An ultrathin sheet of FeS (P4/nmm, no. 129) (number of layers: 3) was studied in PBE+D3(BJ) (remark: doubtful), where its work function equals 4.8 eV.
Cd_{Bi} in Al2BiScO6 (R3, no. 146) (1 in every 4 substituted) was studied in r2SCAN, where its lattice constant a equals 5.207 Å, its lattice constant c equals 13.13 Å, its mean distance from the doped site to its 6 nearest neighbours equals 2.375 Å and its change in volume per atom equals -1.214 %.
Neutral Hf_{Ti} in Ti2ZrHf2N5 (C2/m, no. 12) (30 atoms/cell) was studied in AM05, where its density of states within about 0.4 eV of the Fermi level equals 0.372 states/eV per atom.
Within r2SCAN, neutral Vac_{Cu} (12-fold site) in cuprostibite (Cu2Sb) (24 atoms/cell) is found to have a density of states within about 0.4 eV of the Fermi level of 0.319 states/eV per atom.